Computed values

Calculations on CSiO4 (F-43m, No. 216) with SevenNet-0 (machine-learned potential) yield a volume of 14 Å³ per atom. Calculations on InAl5 (C2/m) with GGA-PBEsol (remark: doubtful) yield a density of states within about 0.2 eV of the Fermi level of 0.385 states/eV per atom. Calculations on W4S5Se3 (Pm, No. 6) (+3% biaxial strain parallel to (001), zero out-of-plane strain) with r²SCAN+D3(BJ) yield a mean electron effective mass of 0.42 electron masses. Calculations on Ge9Si (I-4m2, No. 119) with r²SCAN yield a volume of 23 Å³ per atom.